YScO3 (yttrium scandate) in No. 161 was studied in LDA, where its volume equals 12 Å³ per atom.